Simulation summary

## BeCdSe<sub>2</sub> in Cm, at 1 GPa
PBEsol results
low-frequency dielectric constant: 9.9

## LaLuO3 in Pnma
r²SCAN results
low-frequency dielectric constant: 32.3
expt.: static permittivity 22 (perovskite, single crystal)

## Cd<sub>2</sub>Zn<sub>3</sub>Te<sub>5</sub> in I-4m2
r²SCAN results
low-frequency dielectric constant: 10.8

## MgCaO<sub>2</sub> in R-3m, under biaxial strain of -0.8% in the (0001) plane
PBEsol results
low-frequency dielectric constant: 13.2